Calculated properties

PBE gives an ultrathin sheet of Sn2NBr (uniaxial strain εyy = +1.6%, y in-plane and ⊥ shortest lattice vector) a conduction band minimum below the vacuum level of 4.74 eV.
HSE06@PBE gives an ultrathin sheet of Sb2SeTe2 (remark: doubtful) a conduction band minimum below the vacuum level of 3.83 eV.
revPBE predicts that a sheet of InGaS2 (on the lattice of InGaSe2) has a conduction band minimum below the vacuum level of 4.98 eV.
LDA gives an ultrathin sheet of In5GaS6 (remark: doubtful) a conduction band minimum below the vacuum level of 4.64 eV.
PBE0@PBE predicts that an ultrathin sheet of BiOI (uniaxial strain of +1% parallel to the shortest primitive vector) has a conduction band minimum below the vacuum level of 4.07 eV.
PBEsol predicts that an ultrathin sheet of BiSbSe3 has a conduction band minimum below the vacuum level of 5.02 eV.
HSE06 predicts that an ultrathin sheet of MnBiSbTe4 (biaxial strain ε∥ = +2.4%) has a conduction band minimum below the vacuum level of 4.27 eV.
LDA predicts that an ultrathin sheet of BiSbS3 (biaxial strain ε∥ = -0.8%) (remark: doubtful) has a conduction band minimum below the vacuum level of 5.37 eV.